Computed values

PET-OMat-S+D3(BJ) (machine-learned potential) gives BeCdSnSiP4 in I-4, no. 82 an elastic constant C44 of 54.85 GPa, a highest zone-centre vibration of the computed cell of 527.6 cm⁻¹, an energy of mixing from BeCdSn2P4 and BeCdSi2P4 in the I-4 structure of 29.18 meV/atom, a Poisson's ratio (Hill average) of 0.276, a longitudinal speed of sound in a polycrystal of 5.764 km/s and a transverse speed of sound in a polycrystal of 3.205 km/s.

LDA predicts that the (100) surface of Ta7Mo in I4/mmm (11.5 Å film) (remark: doubtful: it includes the strain energy of another functional's geometry) has a surface energy of 2.9 J/m2.

r2SCAN+rVV10 gives neutral Se_Te (next to 3 W) in W3MoSe5Te3 in P1, no. 1 (pure-element reservoirs, 24-atom supercell) a formation energy of -0.8 eV.

PBEsol+DMFT gives a slab cut parallel to the (001) plane of MnNi2 (~11 Å thick ({100} of the parent cubic lattice), outermost Mn replaced by Fe) a largest lasting moment of a d shell in the paramagnet of 3.383 μB and a largest instantaneous moment of a d shell of 3.574 μB.

HSEsol predicts that Sc6PtSe2 in P-62m, no. 189 has a theoretical band gap of 0.0 eV.

CHGNet 0.3.0 (machine-learned potential) predicts that Cs2IrCl4Br2 in I4/mmm, no. 139 has a volume of 34 Å³/atom.

HISS predicts that the (010) surface of Ga2Al2NP3 in Cm (3.7 Å film) has an electron affinity of 3.1 eV.

r²SCAN gives Sb_Pb (site 1 of 2) in Pb3SnSe4 in Pmn2_1, no. 31 (1 in every 12 substituted) (remark: doubtful) a substitution energy of 1.5 eV.

HSE06 predicts that the (10-10) surface of ZrRhAs in P-62m (5.7 Å film) has a theoretical band gap of 0.0 eV.

r2SCAN+SOC gives PtAgBi2 in P-3m1, no. 164 a formation energy of -0.1 eV/atom.

HSE06 predicts that a neutral Cu interstitial in WOI3 in P42/mnm (40-atom cell) (remark: doubtful: the run may have ended in a false, metastable or unconverged electronic or spin state) has a net spin moment of the cell of 4.986 μB.

HSE06 predicts that the (001) surface of Cu2ZrS3 in C2/m (6.4 Å film) has an electron affinity of 3.7 eV.

GGA-PBEsol gives neutral C_Si (site 1 of 2) in TiMoSiC3 in P3m1, no. 156 (supercell of 48 atoms) a density of states within about 0.4 eV of the Fermi level of 0.242 states/eV per atom.

PBEsol+D3(BJ) predicts that a (11-20) slab of ordered InP0.75As0.25 in P3m1, no. 156 (t_film = 4.2 Å) has an electron affinity of 3.5 eV.

In experiments on undoped As2S3 (monoclinic, P21/c), the band gap is 2.5 eV. HSE06+D3(BJ) gives Ge_As (5-fold site) in arsenious sulfide in Pnma, no. 62 (doped with 6.25% germanium) (remark: doubtful: the cells may differ in a second way, such as a distortion that only some of them made, so their differences needn't come from the stated change) a theoretical widest gap near the Fermi level of 0.637 eV and a theoretical gap between filled and empty levels of 0.637 eV.

r2SCAN+D3(BJ) gives aluminium diboride in P6/mmm, no. 191 a density of states within about 0.2 eV of the Fermi level of 0.116 states/eV per atom.

HSE06 gives Zr substituting for Ba in scheelite-type BaWO4 in I41/a (1 in 4) a theoretical widest gap near the Fermi level of 3.286 eV and a theoretical gap between filled and empty levels of 0.649 eV.

PET-OMat-S (machine-learned potential) predicts that a (110) slab of VMnFeGa in F-43m, no. 216 (t_film = 8.0 Å) has a surface energy of 2.1 J/m2.

HSE06 gives CaH4O2BrCl in Cm, no. 8 a theoretical band gap of 6.3 eV.

GGA-PBEsol gives ZrNbAlC in P-3m1, no. 164 (remark: without LO-TO splitting) a highest zone-center phonon frequency of 627 cm-1.

GGA-PBEsol gives Mo_Al (next to 8 Al and 3 Mn) in γ2-Mn5Al8 in R3m, no. 160 (1 in every 16 substituted) (remark: doubtful) a substitution energy of 0.2 eV.

HSE06 predicts that the (010) surface of Sr3Zn2Sn4 in C2/m (9.3 Å film) has a density of states within about 0.2 eV of the Fermi level of 0.365 states/eV per atom.

r²SCAN predicts that neutral C_B in PuB2C in R-3m, no. 166 (supercell of 24 atoms) has a density of states within about 0.4 eV of the Fermi level of 0.601 states/eV per atom, a spin polarisation near the Fermi level of 65.93 %, a net spin moment of the cell of 28.15 μB and a largest spin moment on one atom of 4.346 μB.

rVV10 predicts that Sb_S (next to 3 Mo) in TaMoSSe3 in P3m1, no. 156 (1 in every 6 substituted) has a substitution energy of 2.1 eV.